Calculated properties

| Formula | Space group | Method | Result |
|---|---|---|---|
| Ca₅AgCl₁₂ | C2/m, no. 12 | r2SCAN+rVV10 | average volume of silver atoms by Bader partitioning 17.1 Å3; average volume of calcium atoms by Bader partitioning 13.2 Å3; average volume of chlorine atoms by Bader partitioning 33.0 Å3 |
| C₄H₁₄Br₂N₂ | P2₁/c, no. 14 | r2SCAN+rVV10 | average volume of carbon atoms by Bader partitioning 8.2 Å3; average volume of hydrogen atoms by Bader partitioning 5.1 Å3; average volume of nitrogen atoms by Bader partitioning 13.0 Å3; average volume of bromine atoms by Bader partitioning 42.3 Å3 |
| Y₅Rh₄Ir | P4/mmm, no. 123 | r²SCAN | average volume of yttrium atoms by Bader partitioning 14.3 Å3; average volume of rhodium atoms by Bader partitioning 25.2 Å3; average volume of iridium atoms by Bader partitioning 26.8 Å3 |
| C₁₃H₁₀Cl₂N₂PdS | P1̄, no. 2 | r2SCAN+rVV10 | average volume of nitrogen atoms by Bader partitioning 11.5 Å3; average volume of hydrogen atoms by Bader partitioning 6.5 Å3; average volume of palladium atoms by Bader partitioning 20.8 Å3; average volume of carbon atoms by Bader partitioning 10.2 Å3; average volume of sulfur atoms by Bader partitioning 20.0 Å3; average volume of chlorine atoms by Bader partitioning 31.6 Å3 |
| RbLi₂As | Pmmn, no. 59 | r2SCAN+rVV10 | average volume of rubidium atoms by Bader partitioning 32.6 Å3; average volume of lithium atoms by Bader partitioning 4.2 Å3; average volume of arsenic atoms by Bader partitioning 57.6 Å3 |
| Ti₂PdCu₂ | P4/nmm, no. 129 | r²SCAN | average volume of titanium atoms by Bader partitioning 11.2 Å3; average volume of palladium atoms by Bader partitioning 18.5 Å3; average volume of copper atoms by Bader partitioning 14.9 Å3 |
| Y₄OsCl₄ | C2/c, no. 15 | r2SCAN+rVV10 | average volume of yttrium atoms by Bader partitioning 16.8 Å3; average volume of osmium atoms by Bader partitioning 37.5 Å3; average volume of chlorine atoms by Bader partitioning 30.0 Å3 |
| K₃Al₂(AsO₄)₃ | Pna2₁, no. 33 | r²SCAN | average volume of potassium atoms by Bader partitioning 20.9 Å3; average volume of aluminum atoms by Bader partitioning 3.6 Å3; average volume of arsenic atoms by Bader partitioning 8.0 Å3; average volume of oxygen atoms by Bader partitioning 19.1 Å3 |
| MgTi₃Zn₄ | Pmmm, no. 47 | r²SCAN | average volume of magnesium atoms by Bader partitioning 5.8 Å3; average volume of titanium atoms by Bader partitioning 12.4 Å3; average volume of zinc atoms by Bader partitioning 20.5 Å3 |
| Ba2GaNbO6 | Fm-3m | r²SCAN | average volume of barium atoms by Bader partitioning 20.6 Å3; average volume of gallium atoms by Bader partitioning 7.2 Å3; average volume of niobium atoms by Bader partitioning 8.8 Å3; average volume of oxygen atoms by Bader partitioning 12.3 Å3 |
| Y₅Te₆ | C2/m, no. 12 | r2SCAN+rVV10 | average volume of yttrium atoms by Bader partitioning 16.8 Å3; average volume of tellurium atoms by Bader partitioning 42.7 Å3 |
| Mg₃Ag₃Ga₂ | P6̄2m, no. 189 | r²SCAN | average volume of magnesium atoms by Bader partitioning 6.3 Å3; average volume of silver atoms by Bader partitioning 25.4 Å3; average volume of gallium atoms by Bader partitioning 25.5 Å3 |
| La₂Pt₄Sb₃As | P4̄m2, no. 115 | r²SCAN | average volume of lanthanum atoms by Bader partitioning 22.6 Å3; average volume of platinum atoms by Bader partitioning 23.7 Å3; average volume of antimony atoms by Bader partitioning 21.2 Å3; average volume of arsenic atoms by Bader partitioning 19.3 Å3 |
| Zr₆RhTe₂ | P6̄2m, no. 189 | r²SCAN | average volume of zirconium atoms by Bader partitioning 18.1 Å3; average volume of rhodium atoms by Bader partitioning 26.3 Å3; average volume of tellurium atoms by Bader partitioning 30.4 Å3 |
| TiWRh₆ | P4/mmm, no. 123 | r²SCAN | average volume of titanium atoms by Bader partitioning 9.0 Å3; average volume of tungsten atoms by Bader partitioning 13.0 Å3; average volume of rhodium atoms by Bader partitioning 15.0 Å3 |
| MgAu2Ga3 | Immm | r²SCAN | average volume of magnesium atoms by Bader partitioning 6.3 Å3; average volume of gold atoms by Bader partitioning 26.5 Å3; average volume of gallium atoms by Bader partitioning 16.6 Å3 |
| CuInZrTe₂Se | Cmcm, no. 63 | r2SCAN+rVV10 | average volume of copper atoms by Bader partitioning 14.3 Å3; average volume of indium atoms by Bader partitioning 25.4 Å3; average volume of zirconium atoms by Bader partitioning 14.6 Å3; average volume of tellurium atoms by Bader partitioning 35.2 Å3; average volume of selenium atoms by Bader partitioning 26.6 Å3 |
| BaHgSnS4 | Pnn2 | r2SCAN+rVV10 | average volume of barium atoms by Bader partitioning 27.0 Å3; average volume of mercury atoms by Bader partitioning 24.9 Å3; average volume of tin atoms by Bader partitioning 17.6 Å3; average volume of sulfur atoms by Bader partitioning 30.8 Å3 |
| Ra₄CaSe₅ | R3̄m, no. 166 | r2SCAN+rVV10 | average volume of radium atoms by Bader partitioning 32.7 Å3; average volume of calcium atoms by Bader partitioning 15.5 Å3; average volume of selenium atoms by Bader partitioning 43.7 Å3 |
| LaMgIrZn₂ | Imm2, no. 44 | r²SCAN | average volume of lanthanum atoms by Bader partitioning 21.9 Å3; average volume of magnesium atoms by Bader partitioning 6.7 Å3; average volume of iridium atoms by Bader partitioning 28.4 Å3; average volume of zinc atoms by Bader partitioning 21.9 Å3 |
| SrCo₃(CO₃)₄ | R3, no. 146 | r2SCAN+U | average volume of strontium atoms by Bader partitioning 16.0 Å3; average volume of cobalt atoms by Bader partitioning 9.4 Å3; average volume of carbon atoms by Bader partitioning 3.0 Å3; average volume of oxygen atoms by Bader partitioning 13.0 Å3 |
| Co₂In₉ | P2₁/c, no. 14 | r²SCAN | average volume of cobalt atoms by Bader partitioning 15.3 Å3; average volume of indium atoms by Bader partitioning 22.4 Å3 |
| La2Pd21Si6 | Fm-3m | r²SCAN | average volume of lanthanum atoms by Bader partitioning 19.4 Å3; average volume of palladium atoms by Bader partitioning 17.2 Å3; average volume of silicon atoms by Bader partitioning 9.6 Å3 |
| Co3Ir | Pnma | r²SCAN | average volume of cobalt atoms by Bader partitioning 10.4 Å3; average volume of iridium atoms by Bader partitioning 16.1 Å3 |
| Na₂ZrTeSe₂ | C2/m, no. 12 | r2SCAN+rVV10 | average volume of sodium atoms by Bader partitioning 9.6 Å3; average volume of zirconium atoms by Bader partitioning 14.1 Å3; average volume of tellurium atoms by Bader partitioning 45.7 Å3; average volume of selenium atoms by Bader partitioning 37.9 Å3 |
| Y₂RuIn₃ | P6₃/mmc, no. 194 | r²SCAN | average volume of yttrium atoms by Bader partitioning 17.6 Å3; average volume of ruthenium atoms by Bader partitioning 25.8 Å3; average volume of indium atoms by Bader partitioning 24.6 Å3 |
| C₁₀H₂₂N₄S₂ | P2₁/c, no. 14 | r2SCAN+rVV10 | average volume of carbon atoms by Bader partitioning 9.4 Å3; average volume of hydrogen atoms by Bader partitioning 5.7 Å3; average volume of nitrogen atoms by Bader partitioning 13.9 Å3; average volume of sulfur atoms by Bader partitioning 31.1 Å3 |
| Sr₃CuGe₂ | Pnma, no. 62 | r²SCAN | average volume of strontium atoms by Bader partitioning 22.6 Å3; average volume of copper atoms by Bader partitioning 21.8 Å3; average volume of germanium atoms by Bader partitioning 42.3 Å3 |
| La₂Zn | Pnma, no. 62 | r²SCAN | average volume of lanthanum atoms by Bader partitioning 28.7 Å3; average volume of zinc atoms by Bader partitioning 31.1 Å3 |
| ZnCo₄S₈ | F4̄3m, no. 216 | r²SCAN | average volume of zinc atoms by Bader partitioning 13.1 Å3; average volume of cobalt atoms by Bader partitioning 9.1 Å3; average volume of sulfur atoms by Bader partitioning 20.4 Å3 |
| HoMn₁₂ | I4̄m2, no. 119 | r²SCAN | average volume of holmium atoms by Bader partitioning 17.0 Å3; average volume of manganese atoms by Bader partitioning 15.7 Å3 |
| CaZr₂Ni₉ | R3̄m, no. 166 | r²SCAN | average volume of calcium atoms by Bader partitioning 11.9 Å3; average volume of zirconium atoms by Bader partitioning 13.8 Å3; average volume of nickel atoms by Bader partitioning 13.5 Å3 |